DFT results

According to HSE, DyHS (space group P-6m2) (remark: 4f levels left out) has a calculated Eg of 2.41 eV.
At the HSE level, Li2ZnGeO4 (space group Pmn21) shows a calculated Eg of 5.04 eV.
At the HSE level, CsScGeCl6 (space group F-43m) shows a calculated Eg of 4.16 eV.
According to HSE, CdGaPS (space group Pmn21) has a calculated Eg of 2.14 eV.
According to r²SCAN, CdZnGe2O6 (space group P21/c) has a calculated Eg of 2.32 eV.
According to TASK, BeV2O6 (space group C2) has a calculated Eg of 3.10 eV.
According to HSE, Zr2H2O3 (space group R-3m) has a calculated Eg of 3.96 eV.
According to HSE, LiCrSnSe4 (space group P2/m) has a calculated Eg of 1.04 eV.
According to HSE, Cs2Li2ZrTe4 (space group C2/m) has a calculated Eg of 1.00 eV.
According to HSE, Si(OH)2F2 (space group P21/c) has a calculated Eg of 8.28 eV.
At the HSE level, SrCaSi (space group Pnma) shows a calculated Eg of 0.83 eV.
At the HSE level, AuCN (space group P6mm) shows a calculated Eg of 1.72 eV.
According to HSE, Cs2KAsCl6 (space group Fm-3m) has a calculated Eg of 4.32 eV.
According to HSE06+D3, BiInTe3 (space group R3m) has a calculated Eg of 0.26 eV.
According to HSE, PbGaI5 (space group P4/n) has a calculated Eg of 2.46 eV.
According to DD-r²SCANH with spin-orbit coupling, LiI·H2O (space group Pmma) has a calculated Eg of 5.92 eV.